Simulation summary

Within r2SCAN+U fit to orders, NbV3O8 (C2) is found to have a magnon bandwidth by the fit to orders of 143 meV, a Curie-Weiss temperature by the fit to orders of 195 K, a mean-field Curie temperature by the fit to orders of 219 K and a spin-wave stiffness by the fit to orders of 150 meV Å².

Within r2SCAN+U fit to orders, CrV<sub>3</sub>O<sub>8</sub> (P-1) is found to have a magnon bandwidth by the fit to orders of 165 meV, a Curie-Weiss temperature by the fit to orders of 144 K, a mean-field Curie temperature by the fit to orders of 215 K and a spin-wave stiffness by the fit to orders of 123 meV Å².

CrTeI (Pmmn) was studied in r2SCAN+rVV10 fit to orders, where its magnon bandwidth by the fit to orders equals 98 meV, its Curie-Weiss temperature by the fit to orders equals 410 K and its mean-field ordering temperature by the fit to orders equals 410 K.